{"compound": "TiNiF6", "space_group": "Fm-3m", "system": "on the lattice of NiZrF6", "method": "PBE", "remark": "without LO-TO splitting", "ω_max(Γ) [1/cm]": 556}
{"compound": "Nb2TiZrN4", "space_group": "C2/m", "system": "+2% uniaxial strain along [100]", "method": "PBE", "density of states N(E) averaged over approximately EF ± 0.2 eV [states/eV per atom]": 0.370, "ΔE vs. the undeformed cell [meV per atom]": 4.322, "stress along the uniaxial loading direction (positive for tension) [GPa]": 6.388}
{"compound": "Nb", "space_group": "Fm-3m", "method": "PBE", "density of states N(E) averaged over approximately EF ± 0.2 eV [states/eV per atom]": 1.521, "average Fermi velocity [10⁵ m/s]": 4.930}
{"compound": "Ga2TeSe", "space_group": "P-6m2", "system": "+1.2% biaxial strain in the (0001) plane", "method": "LDA", "atomic volume [Å³ per atom]": 26.8}
{"compound": "Au3Ag3Sb2", "space_group": "R3m", "system": "at 4 GPa", "method": "PBEsol", "atomic volume [Å³ per atom]": 18.4}
{"compound": "Na2WO4", "space_group": "Fd-3m", "system": "-4.5% uniaxial strain along [111]", "method": "CHGNet 0.3.0 (machine-learned potential)", "ΔE vs. the undeformed cell [meV per atom]": 4.224, "stress along the uniaxial loading direction (positive for tension) [GPa]": -2.048}
{"compound": "ZnBe3O4", "space_group": "I-42m", "method": "PBEsol", "static dielectric constant": 8.1}
{"compound": "TaRuPb2O6", "space_group": "Pmm2", "method": "LDA", "density of states N(E) averaged over approximately EF ± 0.2 eV [states/eV per atom]": 0.352, "spin polarisation near the Fermi level [%]": -29.08, "largest local magnetic moment (spin contribution) [Bohr magnetons]": 0.619}
{"compound": "TaSiC2", "space_group": "P3m1", "method": "PET-OMat-S (machine-learned potential)", "remark": "without LO-TO splitting", "ω_max(Γ) [1/cm]": 775}
{"compound": "LiSe2O2Cl", "space_group": "Imm2", "system": "on the lattice of LiS2O2Cl", "method": "HSE06@PBE", "calculated Eg (direct) [eV]": 1.933}
{"compound": "HfAl2SrO6", "space_group": "I-42m", "system": "on the lattice of BaAl2HfO6", "method": "PBEsol", "mh* (harmonic average over directions) [m_e]": 0.997}
{"compound": "Zn2CdS3", "space_group": "P3m1", "method": "PBEsol", "atomic volume [Å³ per atom]": 21.0}